First-principles data

Crystal & System & Method & Remark & Result \\
\hline
non-crystalline Al$_{2}$O$_{3}$ confined between the (001) faces of two TiN electrodes & Al atom (bonded to 4 O at 1.73 to 1.80 Å; 2.7 Å into the amorphous Al2O3 from the electrode's outer plane) in a stack & r2SCAN & one small model of the interface; the stack has a lower, rebuilt form & aluminum net charge from Bader partitioning of the ground-state density 2.58 e; number of electrons gained by the core-ionized atom in bands within ~1 eV of E$_{F}$ 0.01 \\
the gas-phase reaction Al(CH3CH(CH2)CH3)2(Me-amd) → Al(CH3CH(CH2)CH2)(Me-amd) + CH3CH(CH3)CH3 & Me-amd: N,N'-dimethylacetamidinate & PBE0-D3(BJ) & - & ν‡ (magnitude of the imaginary frequency) 1318 cm-1; length of the breaking C-H bond in the transition state 1.584 angstrom; length of the breaking Al-C bond in the transition state 2.242 angstrom; forming C-H bond distance at the TS 1.364 angstrom \\